{"formula": "Ag2AlBS4", "sg": "I-4", "xc": "PET-OMat-S (machine-learned potential)", "formation enthalpy [eV per atom]": -0.50}
{"formula": "In3AlSbPAs2", "sg": "Cm", "xc": "PET-MAD-S 1.6 (machine-learned potential)", "formation enthalpy [eV per atom]": -0.35}
{"formula": "CaZnCuGe2", "sg": "I-4m2", "xc": "HSE", "remark": "doubtful: it includes the strain energy of another functional's geometry", "formation enthalpy [eV per atom]": -0.39}
{"formula": "CaScCu2Si2", "sg": "P-3m1", "xc": "r2SCAN+SOC", "formation enthalpy [eV per atom]": -0.58}
{"formula": "LiSe5S3", "sg": "P1", "xc": "DFT-LDA", "formation enthalpy [eV per atom]": -0.17}
{"formula": "ordered Sc0.5Al0.5N", "sg": "P4/nmm", "xc": "HSE", "formation enthalpy [eV per atom]": -1.65}
{"formula": "ordered Cd0.5Zn0.5Ga3", "sg": "P4/mmm", "xc": "GGA-PBEsol", "formation enthalpy [eV per atom]": 0.05}
{"formula": "Hg7S2Se3Te2", "sg": "R3m", "xc": "PET-MAD-S 1.6+D3(BJ) (machine-learned potential)", "formation enthalpy [eV per atom]": -0.21}